Simulation summary

1. LaHg3Al [I4mm], +1% biaxial strain in the (001) plane: r2SCAN meta-GGA perpendicular strain ε_⊥ along the (001) normal -1.077 %
2. AsCuIn2Se2 [I-4m2], under biaxial strain of -3% in the (001) plane: r2SCAN meta-GGA perpendicular strain ε_⊥ along the (001) normal 3.723 %
3. D022 Al3Ta [I4/mmm], under biaxial strain of -1% in the (001) plane: r2SCAN meta-GGA perpendicular strain ε_⊥ along the (001) normal 0.390 %
4. Ga2GeTe [I-42d], +3% biaxial strain in the (001) plane: r2SCAN meta-GGA perpendicular strain ε_⊥ along the (001) normal -2.594 %
5. SZr [P4/nmm], under biaxial strain of +1% in the (001) plane: r2SCAN meta-GGA perpendicular strain ε_⊥ along the (001) normal -0.780 %
6. Au2Cu2SbSn [I4mm], under biaxial strain of -1% in the (001) plane: r2SCAN meta-GGA perpendicular strain ε_⊥ along the (001) normal 1.413 %
7. AgBHg2Se4 [I-4], under biaxial strain of +1.6% in the (001) plane: r2SCAN meta-GGA perpendicular strain ε_⊥ along the (001) normal -2.228 %
8. NiPtCu8 [P4/m], -0.8% biaxial strain in the (001) plane: r2SCAN meta-GGA perpendicular strain ε_⊥ along the (001) normal 1.148 %